Computed values

Task: estimate the DFT-HSE06 result for CdGe$_2$Br$_6$ (C2/m, No. 12).
Answer: calculated smallest direct gap 3.380 eV

Task: estimate the DFT (LDA) result for Ge3TiO8 (P2/m).
Answer: volume 9.5 Å³/atom

Q: What does PET-OMAD-S (machine-learned potential) give for the Mo-Ru compound MoRu$_3$ (Pmm2, No. 25)?
A: The energy relative to the P63/mmc structure is 42.59 meV/atom.

Task: estimate the DFT-r2SCAN result for PbSb$_2$SnO$_6$ (R3, No. 146).
Answer: lowest optical phonon at the zone centre (negative if imaginary) 52.53 cm⁻¹, mean electronic relative permittivity 4.006, long-wavelength refractive index (mean over directions) 2.002 and birefringence (extraordinary less ordinary index) -0.056

Task: estimate the MACE-MPA-0 (machine-learned potential) result for HfZr$_3$Ge$_2$N$_2$ (P3m1, No. 156).
Answer: shear modulus (Hill average) 70.30 GPa, Young's modulus (Hill average) 184.3 GPa, elastic constant C11 243.8 GPa, elastic constant C12 120.5 GPa, elastic constant C13 129.2 GPa and elastic constant C33 216.1 GPa

Task: estimate the DFT-HSE06 result for the Ba-Cd-Ag compound Ba$_2$Cd$_3$Ag (R$\bar{3}$m, No. 166) (at the lattice parameters of Ba$_2$Mg$_3$Ag).
Answer: calculated band gap 0.00 eV

Q: What does HISS+SOC give for BaCaMo4O8 (Amm2) (+3.6% uniaxial strain along [001])?
A: The density of states within about 0.4 eV of the Fermi level is 0.195 states/eV per atom.

Task: estimate the MACE-MPA-0 (machine-learned potential) result for Al$_3$BSb$_4$ (R3m, No. 160).
Answer: formation energy 0.09 eV/atom

Task: estimate the DFT (LDA) result for AuSbSn (F$\bar{4}$3m, No. 216).
Answer: mean Fermi velocity 7.021 10⁵ m/s, shear modulus (Hill average) 11.63 GPa, Young's modulus (Hill average) 33.39 GPa, elastic constant C11 120.1 GPa, elastic constant C12 68.87 GPa and elastic constant C44 6.42 GPa

Q: What does DFT-PBEsol give for CdTi2C (R3m)?
A: The bulk modulus is 125 GPa.

Q: What does DFT-PBEsol give for half-Heusler TiPtGe (F$\bar{4}$3m, No. 216) (+0.8% equibiaxial strain in (001))?
A: The volume is 17.3 Å³/atom.

Task: estimate the MACE-MPA-0 (machine-learned potential) result for ZrVNbN$_3$ (zirconium vanadium niobium nitride) (P3m1, No. 156).
Answer: formation energy -1.19 eV/atom

Q: What does DFT-HSE06 give for Na2HgSiSSe3 (Cm)?
A: The formation energy is -0.78 eV/atom.

Task: estimate the DFT-HSE06 result for TiAlO3 (R-3) ((0001) in-plane biaxial strain of +1%, no out-of-plane cell relaxation) (remark: doubtful: the cells may be in different spin or electronic states, so their differences needn't come from the stated change).
Answer: largest spin moment on one atom 0.862 μB

Q: What does TPSSh give for CdZnSeTe (Cc, No. 9)?
A: The calculated smallest direct gap is 1.645 eV.

Q: What does DFT-HSE06 give for In2Si2S3O3 (P1)?
A: The longest distance from Si to its first shell of neighbours is 1.646 Å.